[r²SCANh] CeY2Nb3O12 (cerium yttrium niobium oxide) (C2/c, #15): volume per atom = 12.7 A^3/atom
[r2SCAN] Mg2Hf4TiNbN8 (I4/mmm, #139): incompressibility = 263 GPa
[r²SCAN+rVV10] Ac8Mg7Ir4 (P-3): formation enthalpy = -0.34 eV atom⁻¹
[HSEsol] In17TaSb6S36 (Pm, #6): calculated band gap with SOC = 0.57 eV, calculated density = 4.86 g cm⁻³, formation energy with respect to competing phases = 60 meV per atom
[r²SCAN+rVV10] AuGeAsTe (R3m): calculated density = 7.25 g cm⁻³, formation energy with respect to competing phases = 179 meV per atom, cohesive energy Ec = 3.27 eV atom⁻¹, N(EF) = 0.28 per eV per atom
[optB86b-vdW] ThNF (Pnma, #62): calculated density = 9.50 g cm⁻³, formation energy with respect to competing phases = 34 meV per atom
[r²SCAN+rVV10] CdAl2SnAs4 (cadmium aluminum tin arsenide) (I-42m, #121): calculated minimum vertical gap between the valence and conduction bands = 1.13 eV
[r²SCAN+rVV10] Mg4Pd5Sb4 (P-4m2): total magnetic moment per atom = 0.00 μ_B/atom
[r²SCAN+rVV10] SrZnTe2 (strontium zinc telluride) (Pnma, #62), (001) slab: surface formation energy = 0.41 J m⁻²
[r2SCAN] Tl3In5S8 (thallium indium sulfide) (Cc, #9): electronic contribution to the dielectric constant from r2SCAN = 6.43
[r2SCAN] Be2Ge2As3P (C2, #5): calculated density = 4.54 g cm⁻³, formation energy with respect to competing phases = 3 meV per atom, cohesive energy Ec = 3.68 eV atom⁻¹
[r²SCAN+rVV10] KBiO3 (potassium bismuth oxide) (P6322, #182): total magnetic moment per atom = 0.00 μ_B/atom
[r2SCAN] Hf4C3N (Pm-3m, #221): calculated bandgap = 0.00 eV
[r2SCAN] Ni3Rh2 (Immm): largest atomic magnetic moment = 0.97 Bohr magnetons, net magnetization = 0.86 T, magnitude of the spin polarization at the Fermi level = 62 %, min(E_non-FM) − EFM = 52 meV per magnetic atom
[r²SCAN+U] Al3CrO6 (aluminum chromium oxide) (P21/m, #11): total magnetic moment per atom = 0.00 μ_B/atom
[r2SCAN] TlAuSe2 (thallium gold selenide) (Cmcm, #63): volume per atom = 33.0 A^3/atom